Calculated properties

At the r2SCAN level, regular In-O bond near the a-HfO2/a-In3GaZn2O8 interface (2.3 Å into the amorphous In3GaZn2O8 from interface 1, total charge 0, reaction: among the atoms of In-O + HF, a step that breaks O-H and forms O-H) (remark: one path at one site in one model; a more direct path may be much lower; not checked against measurements) shows a ΔE_TS vs. neutral site + HF(g) of 1.08 eV. According to RPBE, regular Zn-O bond near the a-HfO2/a-InGaZn4O7 interface (0.2 Å into the amorphous HfO2 from interface 1, total charge 0, reaction: among the atoms of Zn-O + HF, a step that breaks Zn-O, Zn-O, Hf-O, Hf-F, Hf-O, Hf-O, Hf-F, Hf-O and O-H and forms Ga-O, Hf-O, Hf-O, Hf-O, Hf-F, Hf-F and O-H) (remark: one path at one site in one model; a more direct path may be much lower; not checked against measurements) has a ΔE_TS vs. neutral site + HF(g) of 1.44 eV. According to RPBE, regular In-O bond near the a-Al2O3/a-InGaZnO4 interface (3.3 Å into the amorphous InGaZnO4 from interface 2, total charge 0, reaction: In-O + HF → In-F + H-O) (remark: one path at one site in one model; more than one step, with one saddle converged; not checked against measurements) has a ΔE_TS vs. neutral site + HF(g) of 0.78 eV. At the HISS level, a regular arsenic-arsenic bond near the interface of Al2O3 with the arsenic-terminated (001) face of In0.5Ga0.5As (1.2 Å into the In0.5Ga0.5As from interface 1, the upper As-terminated (001) face of In0.5Ga0.5As against Al2O3, total charge 0, reaction: among the atoms of As-As + HF, a step that breaks As-As, Al-O and F-H and forms As-As, As-H, Al-F and Al-F) (remark: one path at one site in one model; a more direct path may be much lower; an end point may not be fully relaxed; not checked against measurements) shows a ΔE_TS vs. neutral site + HF(g) of 0.16 eV. At the r2SCAN+rVV10 level, a-SiO2/a-InGaZnO4 interface with a nearby oxygen vacancy (5.9 Å into the amorphous SiO2 from interface 2, total charge 0, reaction: Si-Si + HF → Si-F + H-Si) (remark: one path at one site in one model; may include a change elsewhere in the stack; not checked against measurements) shows a ΔE_TS vs. neutral site + HF(g) of 1.12 eV and a final-state energy relative to the isolated neutral site and gas-phase HF of -0.96 eV. According to r2SCAN, regular Hf-O bond near the a-HfO2/a-InGa3Zn2O8 interface (3.0 Å into the amorphous HfO2 from interface 1, total charge 0, reaction: among the atoms of Hf-O + HF, a step that breaks O-Hf, O-H, O-Hf, O-Hf, Hf-O, Hf-O and Hf-F and forms Zn-O, O-Hf, O-Hf, O-Hf, O-Hf, O-Hf, O-H, Hf-F, Hf-O, Hf-F and Hf-O) (remark: one path at one site in one model; a more direct path may be much lower; may include a change elsewhere in the stack; more than one step, with one saddle converged; not checked against measurements) has a ΔE_TS vs. neutral site + HF(g) of 0.23 eV.